Calculated properties

crystal & space group & case & functional & result \\
\hline
CP2Sr2Y2 & P-6m2, no. 187 & +3% uniaxial strain along [1-100], other dimensions held & DFT (PBEsol) & avg. NN distance r_NN 2.741 Å; minimum first-shell distance around Y 2.416 Å; longest center-to-vertex distance in the Y coordination polyhedron 2.951 Å \\
Al3As3V2 & R32, no. 155 & on the lattice of In3V2As3 & DFT (PBEsol) & avg. NN distance r_NN 2.686 Å; mean bond length between the Al site and its 14 nearest neighbours 3.141 Å \\
Ga2GeSe4 & - & two-dimensional structure & DFT (PBEsol) & avg. NN distance r_NN 2.552 Å; vertical distance between the top and bottom atoms 9.399 Å; a-axis length 3.730 Å; mean bond length between the Ga site and its 6 nearest neighbours 2.634 Å \\
ZrNI (zirconium nitride iodide) & - & two-dimensional structure & DFT (PBEsol) & avg. NN distance r_NN 2.440 Å; vertical distance between the top and bottom atoms 6.905 Å; a-axis length 3.691 Å; mean bond length between the I site and its 6 nearest neighbours 3.201 Å \\
VSn2PtS8 & - & sheet, +0.8% biaxial strain in its plane & DFT (LDA) & avg. NN distance r_NN 2.375 Å; vertical distance between the top and bottom atoms 2.916 Å; minimum first-shell distance around Pt 2.352 Å; longest center-to-vertex distance in the Pt coordination polyhedron 2.372 Å \\
ordered Sn0.75Ge0.25O & C2/m, no. 12 & +3% uniaxial strain along [001], other dimensions held & rev-vdW-DF2 & avg. NN distance r_NN 2.137 Å; minimum first-shell distance around Ge 1.974 Å; longest center-to-vertex distance in the Ge coordination polyhedron 1.974 Å \\
Bi2Se2Te & - & two-dimensional structure, -1% biaxial strain in its plane & DFT (PBE) & avg. NN distance r_NN 2.957 Å; vertical distance between the top and bottom atoms 7.384 Å; minimum first-shell distance around Te 3.254 Å; longest center-to-vertex distance in the Te coordination polyhedron 3.254 Å \\
Ga5AlP5Sb & P3m1 & on the lattice of Ga5AlAs5Sb & DFT (PBEsol) & avg. NN distance r_NN 2.457 Å; mean bond length between the P site and its 4 nearest neighbours 2.458 Å \\